Computed values

When SrLaCrO4 (I4mm, no. 107) is calculated with r2SCAN+U, the density ρ is 6.11 g/cm^3 and the decomposition energy ΔEd (compound minus competing phases) is -21 meV per atom.
We ran GGA-PBEsol on MnNiGe (F-43m, no. 216) and found that its maximum atomic magnetic moment μ_max is 2.87 μB, its magnetisation μ0M is 0.85 T, its absolute value of the spin polarization at EF is 99 % and its magnetic energy difference ΔE = E_other − EFM (lowest-energy other order) is 198 meV per magnetic atom.
When SrSb2 (P2_1/m, no. 11) is calculated with r²SCAN, the density ρ is 5.64 g/cm^3, the decomposition energy ΔEd (compound minus competing phases) is -3 meV per atom, the crystal binding energy relative to isolated atoms is 3.10 eV/atom and the total density of states (TDOS) at EF is 0.057 per eV per atom.
We ran anisotropic Eliashberg theory in PBEsol on NdSbTe (P4/nmm) and found that its superconducting critical temperature Tc (anisotropic Migdal–Eliashberg) is 0.0 K.
We ran r²SCAN on ε-Bi2O3 (Pccn, no. 56) and found that its ΔHf is -1.3 eV/atom. In experiments on Bi2O3 (P21/c), the formation enthalpy is -137.8 kcal/mol, or -1.195 eV/atom.
We ran G0W0@HSE06 on CaO2 (C2/c, no. 15) (start: HSE06) and found that its lowest direct QP gap from one-shot GW starting from HSE06 is 7.72 eV and its G0W0 offset of the lowest direct gap above the band gap (HSE06 starting point) is 0.71 eV.
We ran r²SCAN on Ca2Cu3O4Cl2 (I4/mmm) and found that its density ρ is 3.87 g/cm^3, its decomposition energy ΔEd (compound minus competing phases) is 42 meV per atom and its crystal binding energy relative to isolated atoms is 4.44 eV/atom.
When RbAgCuF6 (C2/c) is calculated with r2SCAN+rVV10, the cell volume per atom is 15 Å³ per atom.